Computed values

Crystal & System & Method & Remark & Result \\
\hline
perovskite-type CaTiO₃ & epitaxial (001) film, in-plane biaxial strain of 0%, orthorhombic Pnma, pseudocubic a ≤ b, monodomain, 0 K, strain held fixed & LDA & the same calculation in r2SCAN+rVV10 missed its lab check; functionals disagree over twofold along one direction; r2SCAN+rVV10 overestimates undoped CaTiO3's permittivity & mean static permittivity 191; static permittivity normal to the film 199; static permittivity along a 181; static permittivity along b 194; static permittivity along c 199 \\
tetragonal-phase ZrO₂ with space group P42/nmc & coherent with the (111) plane of the polar phase at +1% biaxial strain, in its own most stable orientation & r2SCAN+rVV10 & this method missed its lab check & mean static permittivity (at fixed strain) 53.3; static permittivity normal to the film (at fixed strain, with its fourfold axis at about 55° to the film's normal) 40.4; lowest principal static permittivity (at fixed strain) 17.8; middle principal static permittivity (at fixed strain) 54.2; highest principal static permittivity (at fixed strain) 87.8 \\
perovskite-type LaLuO₃ & (001)-oriented film under +2% biaxial strain, space group P21/m, pseudocubic axes with a ≤ b, single domain, 0 K, constant strain & PBEsol & not checked against measurements & mean static permittivity 34.5; static permittivity normal to the film 26.4; static permittivity along a 35.5; static permittivity along b 41.6; static permittivity along c 26.3 \\
Ti-site-substituted SrTiO₃ in the perovskite structure (1 Zr per 4 f.u.) & (001) film coherently strained to SrVO₃, space group P4, pseudocubic axes a ≤ b, single domain, 0 K, constant strain & LDA & the same calculation in r2SCAN+rVV10 missed its lab check; for one orientation of the dopants; the cell is polar, so this may be a frozen ferroelectric's response; omits the quantum motion that keeps real SrTiO3 non-polar & mean static permittivity 49.9; static permittivity normal to the film 40.1; static permittivity along a 54.7; static permittivity along b 54.7; static permittivity along c 40.1 \\
monoclinic (P21/c) HfO2 with Sr on 3.12% of the cation sites and compensating vacancies on 1.56% of the O sites & clamped to the polar phase's (001) plane at +1% biaxial strain, in its own lowest orientation, one quasi-random Hf31SrO63 cell & r²SCAN & not checked against measurements & mean static permittivity (at fixed strain) 18.6; static permittivity normal to the film (at fixed strain, with its long axis along the film's normal and its twofold axis in the film's plane) 15.8; mean optical permittivity 4.52; lowest principal static permittivity (at fixed strain) 15.5; middle principal static permittivity (at fixed strain) 19.8; highest principal static permittivity (at fixed strain) 20.5 \\
perovskite SrTiO3 with 5 Hf for Ti in 8 formula units & one quasi-random cell, stress-free, space group P1, pseudocubic axes a ≤ b ≤ c, single domain at 0 K and fixed strain & r2SCAN+rVV10 with PBEsol's Born charges and ε∞ & this method missed its lab check; the cell is polar, so this may be a frozen ferroelectric's response; omits the quantum motion that keeps real SrTiO3 non-polar & mean static permittivity 44.9; static permittivity along a 41.2; static permittivity along b 43.8; static permittivity along c 49.7 \\
rutile TiO2 with 1 Al for Ti and 1 interstitial H in 8 formula units & lowest arrangement found, (101) film clamped to the lattice of RuO2, space group P1, the ideal rutile cell's axes, single domain at 0 K and fixed strain & LDA & the same calculation in r2SCAN+rVV10 missed its lab check; for one orientation of the dopants; undoped rutile TiO2 comes out much too soft & mean static permittivity 98.2; static permittivity normal to the film 115; static permittivity along a 112; static permittivity along b 72.8; static permittivity along c 110 \\
tetragonal (P42/nmc) Hf0.5Zr0.5O2 with Y on 6.25% of the cation sites and Ta on 6.25% of the cation sites & clamped to the polar phase's (001) plane at -2% biaxial strain, in its own lowest orientation, one quasi-random Hf14Zr14Y2Ta2O64 cell & r²SCAN & the same calculation in r2SCAN+rVV10 missed its lab check; the tetragonal cell is distorted, and is tetragonal only on average; functionals disagree widely & mean static permittivity (at fixed strain) 28.7; static permittivity normal to the film (at fixed strain, with its fourfold axis along the film's normal) 18.6; lowest principal static permittivity (at fixed strain) 18.6; middle principal static permittivity (at fixed strain) 31.8; highest principal static permittivity (at fixed strain) 35.6 \\
Sr-substituted m-phase Hf₀.₇₅Zr₀.₂₅O₂ (P21/c) with a Sr cation fraction of 3.12% and a compensating O-vacancy fraction of 1.56% & σ = 0, single SQS configuration, Hf₂₃Zr₈SrO₆₃ & r²SCAN & - & mean static permittivity (at fixed strain) 18.4; lowest principal static permittivity (at fixed strain) 15.4; middle principal static permittivity (at fixed strain) 19.3; highest principal static permittivity (at fixed strain) 20.6 \\
polar orthorhombic (Pca21) HfO2 with Si on 6.25% of the cation sites & stress-free, one quasi-random Hf30Si2O64 cell & r²SCAN & - & mean static permittivity (at fixed strain) 24.5; static permittivity along the long axis a (at fixed strain) 18.9; static permittivity along b (at fixed strain) 27.1; static permittivity along the polar axis c (at fixed strain) 27.6 \\
superlattice of alternating rutile TiO₂ and SnO₂ layers in the (101) orientation & alternating 2 and 1 cation planes, relaxed to zero stress, space group P21/c, ideal rutile axes, single-domain response at constant strain and 0 K & PBEsol & the same calculation in r2SCAN+rVV10 missed its lab check; the rutile cell can't hold a distortion that may lower it; undoped rutile TiO2 comes out much too soft & mean static permittivity 37.3; static permittivity normal to the layers 31.8; static permittivity along a 33.6; static permittivity along b 47.2; static permittivity along c 31.2 \\
Ca-substituted m-phase HfO₂ (P21/c) with a Ca cation fraction of 3.12% and a compensating O-vacancy fraction of 1.56% & σ = 0, single SQS configuration, Hf₃₁CaO₆₃ & r2SCAN+rVV10 & - & mean static permittivity (at fixed strain) 17.1; lowest principal static permittivity (at fixed strain) 14.2; middle principal static permittivity (at fixed strain) 17.9; highest principal static permittivity (at fixed strain) 19.2 \\